Calculated properties

formula	space group	case	functional	work function [eV]
WMo<sub>4</sub>Si<sub>3</sub>(101) slab	No. 140	4.4 Å thin film	DFT-PBEsol	4.5